First-principles data

r²SCAN+rVV10 gives a free-standing (001) slab of polar orthorhombic (Pca21) HfO2 with 6 cation layers (polar axis c, 1×2 cell, with 2 × (OH⁻ added on the positive face and H⁺ added on the negative face), doped with 1 La for Hf and 1 interstitial H per 52 Å² cell, dopants in the middle layers) (remark: not checked against measurements) an average effective coordination number of La of 6.1, a mean distance from La to its bonded neighbours of 2.372 Å, an average q_Bader(La) of 2.15 e, a shortest lanthanum–hydrogen distance of 3.16 Å and an average bond vector change in regions remote from the dopants of 0.13 Å.